Calculated properties

[DFT-r2SCAN] V8Sn (space group I4/mmm, no. 139): computed E_g = 0.0 eV
[r²SCAN+rVV10] CrPSe3S (space group C2/m, no. 12): net magnetization = 0.0 μB per atom
[r²SCAN+rVV10] PuBrCl3 (space group Cmcm): volume magnetization μ_0M = 0.31 T
[r²SCAN+rVV10] Ba3GeN (space group C2/m, no. 12): m_e* = 0.60 m₀
[r²SCAN+rVV10] Ba2EuI6 (space group P-62m, no. 189): DOS-weighted average of E − E_VBM over occupied I 5p states = -3.68 eV
[DFT-r2SCAN] Y2RhPtIn4 (space group Amm2, no. 38): first-neighbor distance r(Rh–In) = 2.74 Å, first-neighbor distance r(Pt–In) = 2.76 Å, first-neighbor distance r(Y–Rh) = 2.93 Å, first-neighbor distance r(Y–Pt) = 2.98 Å
[DFT-r2SCAN] In3CrZr3S8 (space group P2_1/m, no. 11): occupation n_5s per In atom = 1.7, band center ε_5s − E_F of occupied In states = -4.45 eV, occupation n_5p per In atom = 1.0, occupation n_3d per Cr atom = 4.7, band center ε_3d − E_F of occupied Cr states = -3.43 eV, occupation n_4d per Zr atom = 2.7
[r²SCAN+rVV10] CaAgUSe4 (space group Imma, no. 74): volume = 28 Å³/atom
[r²SCAN+U] Ba2LaUO6 (space group R-3): m_e* = 3.20 m₀
[DFT-r2SCAN] Pd2CuZn6 (space group P6/mmm, no. 191): product of resistivity and electron mean free path along the least favourable axis = 11.7 ×10⁻¹⁶ Ω m²
[r²SCAN+U] Mg3Fe4V6O24 (space group P-1, no. 2): effective hole mass along a direction 18 degrees from the crystallographic b axis = 5.8 m₀, hole effective mass at 28° from [110] = 10 m₀
[DFT-r2SCAN] Nb2Fe3Pt (space group P63/mmc): intensity reflection coefficient at 450 nm = 56 %, intensity reflection coefficient at 550 nm = 58 %, intensity reflection coefficient at 633 nm = 62 %, intensity reflection coefficient at 650 nm = 63 %
[DFT-r2SCAN] TiNbGe (space group P-62m, no. 189): first-neighbor distance r(Ti–Ge) = 2.52 Å, first-neighbor distance r(Nb–Ge) = 2.75 Å
[r²SCAN+rVV10] BaDyCuTe3 (space group Cmcm): elastic stiffness constant C44 = 8.9 GPa, elastic stiffness constant C55 = 25.0 GPa, elastic stiffness constant C66 = 36.1 GPa
[r²SCAN+rVV10] SrNiBi3 (space group Pmn2_1, no. 31): Ni NQCC (absolute value) = 11.5 MHz, Ni NQR frequency ν_NQR (highest line) = 5.73 MHz
[DFT-r2SCAN] Sc3ZnN (space group R-3c, no. 167): real part ε_1 of the complex permittivity for 633 nm light = 6.5, dielectric loss factor ε″ at 633 nm wavelength = 15
[r²SCAN + SOC] C18H15NO4 (space group P-1, no. 2): spin splitting ΔE_VB = 0.00 meV, spin-splitting parameter α of the valence band = 0.00 eV Å, conduction-band spin splitting = 0.00 meV, conduction-band spin-splitting constant α = 0.00 eV Å
[r²SCAN+rVV10] Ca3In2As4 (space group Pnnm, no. 58): DOS effective mass m_d* of the conduction band = 0.11 m₀, effective density of states in the conduction band at 300 K = 9.4e+17 cm⁻³, energy offset of the second conduction band from the first = 0.15 eV, hole effective mass m_p* = 0.28 m₀, hole DOS mass m_dh = 0.35 m₀, hole effective density of states (Nv) at 300 K = 5.3e+18 cm⁻³
[DFT-r2SCAN] CaPd2In (space group P63/mmc): lightness (L*) = 77, CIELAB a* = 3, b* = 4, chroma C* = 5
[DFT-r2SCAN] Hf2ZnGe (space group P21/m): ħω_p (intraband, unscreened) = 4.15 eV, lowest principal unscreened plasma frequency = 2.70 eV, lowest plasmon frequency = 17.44 eV, solar absorptance of an opaque sample = 50 %, T_lum (film thickness 10 nm) = 31 %, energy width ΔE of the hyperbolic window = 0.00 eV
[DFT-r2SCAN] Cs2Ca2P6O18·2H2O (space group P21/c): m_e* = 0.52 m₀
[DFT-r2SCAN] Ta3Ga2N (space group P4132) (remark: metallic, and in good metals electrons carry most of the heat): bulk modulus divided by modulus of rigidity = 2.02, longitudinal speed of sound = 5.28 km/s, v_t = 2.88 km/s, average speed of sound = 3.21 km/s, Debye temperature (Θ_D) = 395 K, κ_L,min = 1.0 W/m-K
[DFT-r2SCAN] Na5CmO4 (space group Immm): m_e* = 0.39 m₀
[DFT-r2SCAN] Mn4Pd7Au (space group P-1): Mn 3d projected DOS at the Fermi level (states/eV per Mn atom) = 0.26, Pd 4d projected DOS at the Fermi level (states/eV per Pd atom) = 0.27, Au 5d projected DOS at the Fermi level (states/eV per Au atom) = 0.14